DFT results

formula	symmetry	system	functional	remark	Seebeck coefficient at 900 K and a carrier concentration of 1e+18 cm⁻³ [μV K⁻¹]	Seebeck coefficient at 900 K and a carrier concentration of 1e+19 cm⁻³ [μV K⁻¹]	Seebeck coefficient at 900 K and a carrier concentration of 1e+20 cm⁻³ [μV K⁻¹]	Seebeck coefficient at 900 K and a carrier concentration of 1e+21 cm⁻³ [μV K⁻¹]
alpha-tantalum hemicarbide	-	mobile holes (h⁺)	HSE06+SOC	-	-78	-78	-78	-64
Rb2TiBr6	Fm-3m	holes	HSE06+SOC	-	791	592	395	205
cesium palladium antimonide (Cs2PdSb2)	Cmcm	electron carriers	HSE06+SOC	-	-679	-523	-326	-139
full-Heusler GaVRu2	-	mobile holes (h⁺)	HSE06+SOC	-	16	26	97	72
beta-platinum dioxide	Pnnm	mobile holes (h⁺)	HSE06+SOC	-	861	663	465	268
α-RuP4	P21/c	holes	HSE06+SOC	-	730	534	337	152
Na3AlAs2	Ibam	holes	HSE06+SOC	-	768	569	371	176
calcium molybdenum oxide (Ca3MoO6)	P21/c	electron carriers	r2SCAN+SOC	-	-779	-581	-384	-195
lanthanum copper tin selenide (La3CuSnSe7)	P63	electron carriers	r2SCAN+SOC	-	-671	-474	-278	-94
LiBeN	P21/c	holes	HSE06+SOC	-	788	590	393	204
aluminum bismuth antimonide (Al2BiSb)	I-42d	mobile holes (h⁺)	r2SCAN+SOC	The undoped crystal's own electrons and holes change the coefficient by 10 μV/K or more up to 10¹⁸ per cm³ at 900 K, and the second set's often at heavier doping and lower temperature too. Those values hang on the gap, and on giving electrons and holes the same relaxation time. r2SCAN usually makes a gap too narrow. HSE06 gives these bands a gap of 0.86 eV	334	365	185	68
BaTiAs2O8	C2/m	electron carriers	HSE06+SOC	-	-699	-501	-303	-118